We ran r2SCAN meta-GGA on an O atom (bonded to 1 In, 1 Ga and 2 Zn at 1.90 to 2.17 Å) in a-InGaZnO4 at a low density of 4.75 g/cm³ (quenched, defect-free, sample ID 8) (remark: such values missed their lab check; a learned potential made the glass; the sign means little, as η is near 1) and found that its nuclear quadrupole coupling constant C_Q of ¹⁷O is -2.24 MHz and its EFG asymmetry parameter η is 0.90.